Computed values

Compound & Space group & System & Method & Remark & Result \\
\hline
4H-silicon carbide & - & tantalum interstitial defect, 4H phase, 1 × 10^20 cm^-3 of defects with charge +3, ignoring scattering by free carriers, mean over crystal directions & PBEsol (partly with r2SCAN force constants) + T-matrix and Boltzmann transport & the same calculation in r2SCAN missed its lab check on dopants that give free carriers; the defect's scattering is probably a little low; from a small supercell, whose images affect the defect strongly & κ$_{lat}$ at 300 K with defect-induced IFC changes alone (defect mass set to zero) 194 W/m-K \\
ZnInGaO4 & R3m & Co on Zn's site, ordered model, neutral, 3 unpaired electrons, 1e20 defects/cm³ & PBEsol (partly with r2SCAN force constants) + T-matrix and Boltzmann transport & the same calculation in r2SCAN missed its lab check; leaves out scattering by the defect's spin or reorientation; the real, disordered material conducts heat much less well; sensitive to a small gap between the defect's levels & lattice thermal conductivity perpendicular to the c axis at 300 K 25.3 W/m-K; lattice contribution to the thermal conductivity in the c direction at 300 K 16.6 W/m-K \\
zinc(II) oxide & - & magnesium interstitial defect, [defect] = 1×10²⁰ cm⁻³, q = +2, ignoring scattering from mobile carriers & r2SCAN + T-matrix and Boltzmann transport & this method missed its lab check on dopants that give free carriers; the defect's scattering is probably a little low; rough, as an atom is too loosely held to be harmonic & lattice thermal conductivity perpendicular to the c axis at 300 K 27.1 W/m-K; lattice contribution to the thermal conductivity in the c direction at 300 K 25.1 W/m-K \\
gallium(III) nitride & - & substitutional tungsten on the gallium site, 1 × 10^20 defects per cm^3, each with charge +1 and 2 unpaired electrons, no phonon scattering by free carriers & PBEsol (partly with r2SCAN force constants) + T-matrix and Boltzmann transport & the same calculation in r2SCAN missed its lab check on dopants that give free carriers; the defect's scattering is probably a little low; leaves out scattering by the defect's spin or reorientation; from a small supercell, whose images affect the defect strongly & lattice thermal conductivity perpendicular to the c axis at 300 K 89.5 W/m-K; lattice contribution to the thermal conductivity in the c direction at 300 K 83.4 W/m-K \\